Simulation summary

formula	symmetry	functional	remark	formation energy from the elements [eV/atom]
Ca2 N2 S1	C2/c, No. 15	GGA-PBEsol	-	-1.22
C1 Se2	Cmce, No. 64	SG4	doubtful: it includes the strain energy of another functional's geometry	0.80
Co1 Hf5 Os4	P4/mmm, No. 123	MACE-MPA-0 (machine-learned potential)	-	-0.64
Hf1 Mo1 S6 Ti1	R3, No. 146	LDA	doubtful	-1.27